formula  symmetry  system  functional  remark  result
Pt4 Ru1  R-3m, rhombohedral  -  HSE06 hybrid DFT  -  ΔHf 0.00 eV/atom
Hf3N  P6322  -  vdW-DF-C09  -  mean atomic volume 17.1 A^3/atom
C2 Mg4 Sb1 Sn1  P-6m2, hexagonal  -  PET-OMAD-S (machine-learned potential)  -  ΔHf 0.32 eV/atom
Al3 Cu1 Pd4  P4/mmm, tetragonal  -  r2SCAN meta-GGA  -  intrinsic resistivity at 300 K 7.7 micro-ohm cm
Lu2 O7 Ti2  C2/m, monoclinic  +1.5% [001] uniaxial strain  r2SCAN meta-GGA  -  calculated minimum direct band gap 4.183 eV
As1 B4 N3  P3m1, trigonal  under biaxial strain of +2.4% in the (0001) plane, other dimensions fixed  v2-sregTM  -  density of states N(E) averaged over approximately EF ± 0.2 eV 0.123 states/eV per atom
O3 Sc1 Y1  Imma, orthorhombic  -  r2SCAN meta-GGA  -  lowest ω_opt(Γ) (< 0 if imaginary) -100.5 cm⁻¹; direction-averaged optical dielectric constant 4.344; n∞ (orientational average) 2.084
RuPtCuAl  F-43m  -  r2SCAN meta-GGA  -  lowest ω_opt(Γ) (< 0 if imaginary) 161.9 cm⁻¹; λ 0.350; electronic MFP λe (T = 300 K) 6.562 nm
Lu2Sc2S3O4  Amm2  -  GGA-PBEsol  -  B0 114 GPa
Ga1 Hf1 Sc1 Zn1  F-43m, cubic  -  r2SCAN meta-GGA  -  density of states N(E) averaged over approximately EF ± 0.2 eV 0.422 states/eV per atom; Fermi velocity averaged over the Fermi surface 3.388 10⁵ m/s
Mg4Rh3Ni  R-3m  -  PET-OMat-S (machine-learned potential)  -  mean atomic volume 14.9 A^3/atom
Au1 Ca1 Cu1 La1  P3m1, trigonal  -  r2SCAN meta-GGA  -  intrinsic resistivity at 300 K 59.6 micro-ohm cm
Co2 Mn1 Sn1  Fm-3m, cubic  shear strain of +2.25% between the [110] and [001] directions  HSE06 hybrid DFT  doubtful  lowest ω_opt(Γ) (< 0 if imaginary) 147.7 cm⁻¹
Br1 Cl3 Cs2 Sn1  I4mm, tetragonal  -  GGA-PBEsol  -  harmonic average of the effective mass of holes over crystal directions 0.197 m_0
Pt2Cu  I4/mmm  -  MACE-MPA-0 (machine-learned potential)  -  lowest ω_opt(Γ) (< 0 if imaginary) 86.74 cm⁻¹
chalcopyrite CdSnAs2  I-42d, tetragonal  +3% [110] uniaxial strain  SG4  -  energy difference ΔE with respect to the unstrained lattice 4.606 meV atom⁻¹; uniaxial stress (+ tensile, − compressive) 1.789 GPa